Calculated properties

With HSE06, we obtain for Mg1 Pb3 S2 Se1 Te1 (I4mm, #107) (remark: doubtful: it includes the strain energy of another functional's geometry) an energy relative to the composition-weighted average of Pb4S2SeTe and Mg4S2SeTe in their P4mm forms of 43.56 meV/atom.